Within MACE-MPA-0 (machine-learned potential), rhombohedral ordered CdS₀.₅Se₀.₅ [R3m] is found to have a lowest optical phonon at the zone centre (negative if imaginary) of 35.73 cm⁻¹.
Within GFN1-xTB (tight binding), trigonal ordered W₀.₅Mo₀.₅S₁.₂₅Se₀.₇₅ [P3m1] (under biaxial strain of +2.4% in the (0001) plane) (remark: doubtful: it relaxed to a cell whose proportions differ from the given one's by over 8%) is found to have a lowest optical phonon at the zone centre (negative if imaginary) of 13.18 cm⁻¹.